Computed values

[PBEsol on r2SCAN+rVV10 geometries] anatase phase of TiO2, (112) epilayer, biaxial strain +0.5%, SG C2/c, parent anatase axes, a ≤ b (remark: this method missed its lab check): electronic contribution to the permittivity along a = 6.88, optical dielectric constant along the b axis = 6.88, high-frequency dielectric constant along c = 6.30
[PBEsol on r2SCAN+rVV10 geometries] rutile-phase TiO2 with 1 substitutional Zr on the Ti sublattice per 8-formula-unit supercell, (110) film at +2% biaxial strain, space group Cm, the ideal rutile cell's axes a ≤ b (remark: this method missed its lab check; for one orientation of the dopants; its symmetry isn't settled): electronic contribution to the permittivity along a = 6.52, optical dielectric constant along the b axis = 6.52, high-frequency dielectric constant along c = 7.86
[PBEsol on r2SCAN+rVV10 geometries] Ruddlesden-Popper-type Sr3Ti2O7, I4/mmm symmetry, relaxed to zero stress, a ≤ b along the ideal RP parent axes (remark: this method missed its lab check): electronic contribution to the permittivity along a = 5.54, optical dielectric constant along the b axis = 5.54, high-frequency dielectric constant along c = 5.26
[PBEsol on r2SCAN+rVV10 geometries] Ca-alloyed SrTiO3 perovskite with 4 Ca on the Sr sublattice per 8 formula units, one quasi-random cell, (110) film clamped to the lattice of SrRuO3, space group P1, pseudocubic axes a ≤ b (remark: this method missed its lab check; functionals give different space groups; for one orientation of the dopants): electronic contribution to the permittivity along a = 6.05, optical dielectric constant along the b axis = 5.52, high-frequency dielectric constant along c = 6.04
[DFT-LDA] rutile-type TiO2 with 4 substitutional F on the O sublattice and 1 vacancy on the Ti sublattice per 8-formula-unit cell, lowest-energy configuration found, zero stress, space group C2/m, axes of the ideal rutile cell with a ≤ b (remark: the same calculation in PBEsol on the r2SCAN+rVV10 structure missed its lab check): electronic contribution to the permittivity along a = 5.92, optical dielectric constant along the b axis = 5.92, high-frequency dielectric constant along c = 6.41
[PBEsol on r2SCAN+rVV10 geometries] Hf-site co-substituted SrHfO3 perovskite (1 Y + 1 Nb, 8-f.u. cell), lowest-energy config. found, stress = 0, SG P-1, pseudocubic a ≤ b ≤ c (remark: this method missed its lab check): electronic contribution to the permittivity along a = 4.51, optical dielectric constant along the b axis = 4.54, high-frequency dielectric constant along c = 4.50
[PBEsol on r2SCAN+rVV10 geometries] perovskite SrHfO3, (001) film at 0% biaxial strain, space group Pnma, pseudocubic axes a ≤ b (remark: this method missed its lab check): electronic contribution to the permittivity along a = 4.44, optical dielectric constant along the b axis = 4.42, high-frequency dielectric constant along c = 4.44
[DFT (PBEsol)] Sn-alloyed BaTiO3 perovskite with 2 Sn on the Ti sublattice per 8 formula units, Cm (No. 8), single SQS cell at zero stress, a ≤ b ≤ c in the pseudocubic setting (remark: the same calculation in PBEsol on the r2SCAN+rVV10 structure missed its lab check): electronic contribution to the permittivity along a = 5.54, optical dielectric constant along the b axis = 5.54, high-frequency dielectric constant along c = 5.34
[DFT-LDA] rutile TiO2 with 1 Al for Ti and 1 F for O in 8 formula units, lowest arrangement found, stress-free, space group Cm, the ideal rutile cell's axes a ≤ b (remark: the same calculation in PBEsol on the r2SCAN+rVV10 structure missed its lab check): electronic contribution to the permittivity along a = 6.39, optical dielectric constant along the b axis = 6.39, high-frequency dielectric constant along c = 7.45
[PBEsol on r2SCAN+rVV10 geometries] rutile-phase TiO2 containing 2 Y and 1 Mo in place of Ti atoms per 8 formula units, lowest-energy ordering found, stress-free Imm2 structure, ideal rutile setting with a ≤ b (remark: this method missed its lab check): electronic contribution to the permittivity along a = 5.38, optical dielectric constant along the b axis = 5.38, high-frequency dielectric constant along c = 5.95
[PBEsol on r2SCAN+rVV10 geometries] a (110) superlattice of perovskite SrTiO3 and CaTiO3, 1 and 1 cation planes in turn, stress-free, space group P42mc, pseudocubic axes a ≤ b (remark: this method missed its lab check): electronic contribution to the permittivity along a = 6.09, optical dielectric constant along the b axis = 6.09, high-frequency dielectric constant along c = 5.61
[PBEsol on r2SCAN+rVV10 geometries] Ruddlesden-Popper-type Sr5Ti4O13, (001) film at +2% biaxial strain, space group Cmc21, the ideal Ruddlesden-Popper cell's axes a ≤ b (remark: this method missed its lab check): electronic contribution to the permittivity along a = 5.49, optical dielectric constant along the b axis = 5.49, high-frequency dielectric constant along c = 5.58
[DFT-LDA] 8-formula-unit anatase TiO2 cell containing 2 Mg_Ti and 2 oxygen vacancies (V_O), relaxed to zero stress, lowest-energy configuration sampled, SG P21, axes as in ideal anatase, a ≤ b (remark: the same calculation in PBEsol on the r2SCAN+rVV10 structure missed its lab check; the anatase cell is probably only metastable; the anatase cell is partly reconstructed): electronic contribution to the permittivity along a = 4.89, optical dielectric constant along the b axis = 4.88, high-frequency dielectric constant along c = 5.10
[DFT (PBEsol)] rutile-type TiO2 with 2 V on the Ti sublattice and 2 N on the O sublattice per 8-formula-unit cell, lowest-energy config. found, stress = 0, SG P1, ideal rutile axes, a ≤ b (remark: the same calculation in PBEsol on the r2SCAN+rVV10 structure missed its lab check): electronic contribution to the permittivity along a = 8.01, optical dielectric constant along the b axis = 7.87, high-frequency dielectric constant along c = 8.91
[PBEsol on r2SCAN+rVV10 geometries] Y-substituted BaTiO3 perovskite (2 Y replacing Ba, 1 Ba vacancy, 8-f.u. cell), lowest-energy config. found, stress = 0, SG P4mm, pseudocubic a ≤ b ≤ c (remark: this method missed its lab check; functionals give different forms of the perovskite cell): electronic contribution to the permittivity along a = 5.87, optical dielectric constant along the b axis = 5.87, high-frequency dielectric constant along c = 4.98
[DFT (PBEsol)] rutile TiO2 with 2 Al for Ti and 1 O vacancy in 16 formula units, lowest arrangement found, (101) film clamped to the lattice of RuO2, space group P1, the ideal rutile cell's axes (remark: the same calculation in PBEsol on the r2SCAN+rVV10 structure missed its lab check; the rutile cell can't hold a distortion that may lower it; for one orientation of the dopants): electronic contribution to the permittivity along a = 6.35, optical dielectric constant along the b axis = 6.17, high-frequency dielectric constant along c = 7.64